According to HSE06+BSE, diamond (carbon) (+2.4% [111] uniaxial strain, lateral dimensions fixed) has a BSE refractive index at 589 nm of 2.517. As measured, unstrained C (diamond, Fd-3m) has a refractive index of 2.42 (average index).

At the HSE06+D3(BJ) level, RuOI2 in Immm shows a min. optical phonon freq. at Γ (imag. as negative) of 69.97 1/cm.

At the SevenNet-0 (machine-learned potential) level, KNaAl2Si2 (potassium sodium aluminum silicide) in P4mm shows a min. optical phonon freq. at Γ (imag. as negative) of 90.12 1/cm.

At the rVV10 level, TaGaSCl4 in C2 (remark: doubtful) shows a conduction-band effective mass of 1.85 m_0.

According to DFT-LDA, Sc7GaN8 in I4/mmm (on the lattice of Sc7InN8) (remark: doubtful: the gap is so narrow that the bands may be crossed or inverted) has a theoretical lowest direct band-gap energy E_dir of 0.102 eV.

According to SCAN, Au2InGaS4 (gold indium gallium sulfide) in I-4 (remark: doubtful: it includes the strain energy of another functional's geometry) has a formation energy per atom of -0.42 eV/atom.

At the PET-OMat-S (machine-learned potential) level, intermetallic AgMg3Zn2 in Amm2 (remark: without LO-TO splitting) shows a highest phonon wavenumber at q = 0 (without LO–TO splitting) of 276 1/cm.

According to HSE06 hybrid DFT, intermetallic PtIn2 in Fm-3m (biaxially strained by +2.4% in the (111) plane) (remark: without LO-TO splitting) has a highest phonon wavenumber at q = 0 (without LO–TO splitting) of 139 1/cm.

According to HSE06 hybrid DFT, intermetallic Nb3Au2 in I4/mmm (+3% [100] uniaxial strain, lateral dimensions fixed) has a min. optical phonon freq. at Γ (imag. as negative) of 87.48 1/cm.

At the DFT (PBEsol) level, FrKBr2 (francium potassium bromide) in R-3m shows an atomic volume of 41.8 Å^3/atom.

At the DFT-LDA level, CoAlSb in F-43m shows an atomic volume of 16.0 Å^3/atom.

According to GFN1-xTB (tight binding), GaAl3AsP2Sb in Cm has a polycrystalline longitudinal sound velocity of 5.348 km s⁻¹, a polycrystalline shear wave velocity of 2.784 km s⁻¹ and a θ_D from the mean sound velocity of 327.7 K.

According to DFT (PBEsol), CdBr3 (cadmium bromide) in C2 has a crystal density of 4.053 g/cc, a mean NN distance of 2.577 angstrom, a unit cell dimension a of 12.24 angstrom, a lattice parameter b of 6.216 angstrom, a lattice constant c of 9.144 angstrom and a lattice angle β of the conventional cell of 123.9 degrees.

At the DFT (PBEsol) level, intermetallic MoAu in Pmmn (with the lattice vectors of TaAu) shows a theoretical electronic band gap of 0.00 eV.

At the DFT (PBEsol) level, intermetallic Lu6CoRhNi4 in I4/mmm shows a magnetic moment per atom of 0.03 μB per atom.

At the GFN1-xTB (tight binding) level, TlGa2Al3As6 (thallium gallium aluminum arsenide) in P3m1 shows a compression modulus of 53 GPa.